Simulation summary

* YSnSbS₄, free-standing 2D crystal, on the lattice of ScSnSbS4: WC (remark: doubtful) CBM depth below vacuum 4.39 eV
* SnPtSe4, sheet: revPBE CBM depth below vacuum 4.53 eV
* CdMnCl4, sheet, +1% uniaxial strain in its plane, at right angles to a shortest lattice vector: DFT-PBE CBM depth below vacuum 4.25 eV
* GeBi₂Te₄, free-standing 2D crystal, +3% biaxial strain in its plane: DFT-PBE (remark: doubtful) CBM depth below vacuum 5.38 eV
* BiSbN₂F₂, free-standing 2D crystal: PBE+D3 CBM depth below vacuum 4.65 eV
* germanium monosulfide, free-standing 2D crystal, +2.4% biaxial strain in its plane: HSE06@PBE CBM depth below vacuum 3.06 eV
* PbS, sheet, on the lattice of PbSe: DFT-HSE06 CBM depth below vacuum 2.82 eV
* BiScSTe2, sheet: DFT-PBE (remark: doubtful) CBM depth below vacuum 4.99 eV
* MoW₃Se₆Te₂, free-standing 2D crystal, +2% uniaxial strain in its plane, at right angles to a shortest lattice vector: HSE06@PBE (remark: doubtful) CBM depth below vacuum 3.12 eV
* WSTe, free-standing 2D crystal, +0.5% biaxial strain in its plane: DFT-r2SCAN (remark: doubtful) CBM depth below vacuum 3.22 eV
* PbO, sheet, +1.5% biaxial strain in its plane: PW91 CBM depth below vacuum 2.14 eV
* Ga₂SeS, free-standing 2D crystal: DFT-PBE (remark: doubtful) CBM depth below vacuum 4.10 eV
* W₃Se₅S, free-standing 2D crystal, +0.5% biaxial strain in its plane: DFT-PBE (remark: doubtful) CBM depth below vacuum 3.58 eV
* Mg2IBr3, sheet: PBE0@PBE (remark: doubtful) CBM depth below vacuum 2.53 eV
* molybdenum(IV) sulfide, free-standing 2D crystal: RPBE CBM depth below vacuum 4.28 eV
* MgCaCl₄, free-standing 2D crystal: DFT-PBE CBM depth below vacuum 2.58 eV